First-principles data

CaZn$_3$Ga (space group #107) was studied in MACE-MPA-0 (machine-learned potential), where its E$_{form}$ equals -0.29 eV per atom.